DFT results

According to HSE06@PBE, AlBP2 in P3m1 has a calculated min. direct gap of 2.038 eV.